Simulation summary

crystal	system	theory	remark	out-of-plane IR intensity per cell [km/mol]
OH-terminated amorphous SiO2 (4.1 OH nm⁻²)	band of the torsion of CH3 bonded to N (mixed with the antisymmetric Hf-N stretch of N bonded to two C and Hf; rock of CH3 bonded to N; one mode per cell) at the reacting site before the step O-H* + O-Hf(C5H5)(NMe2)2* → (O)2Hf(C5H5)(NMe2)* + HNMe2 (earlier: HfCp(NMe2)3 binds at O-H and loses NMe2 as HNMe2), cell covering 1.5 square nanometres	rev-vdW-DF2	not checked against measurements; one small patch, and a learned potential made the glass	0.8